Calculations on HfAuCu4 (F-43m) with r²SCAN yield a min. optical phonon freq. at Γ (imag. as negative) of 102.1 cm⁻¹.

With HSE06, we obtain for Si4Ge3Sn (R3m) a volume per atom of 22.8 Å^3/atom.

Calculations on Fe2CoPtNi2 (P4mm) (-2.4% biaxial strain in the (110) plane) with HSE06 (remark: doubtful: it relaxed to a cell whose proportions differ from the given one's by over 8%) yield a net magnetic moment μ of 1.76 μB/atom.

Calculations on BaSrI4 (R-3m) with r²SCAN yield a ⟨ε∞⟩ of 3.574, a long-wavelength index of refraction (isotropic average) of 1.890 and a ne − no of 0.000.

With HSE06, we obtain for Pb5C3Ge2 (I-4m2) a calculated band gap of 0.00 eV.

With r2SCAN+D3(BJ), we obtain for GaPSiS (P3m1) a me* of 0.45 mₑ.

Calculations on Ca2GeP2 (Cmc2_1) with r²SCAN yield a length of lattice vector a of 3.815 Å, a b-axis lattice constant of 19.00 Å, a unit-cell parameter c of 6.204 Å, a ρ of 3.171 g/cc, an average nearest-neighbor distance ⟨dNN⟩ of 2.593 Å and an average distance between Ge and its 3 nearest neighbours of 2.418 Å.

Calculations on Cd2Zn4SeS5 (P1) with LDA yield a me* of 0.12 mₑ.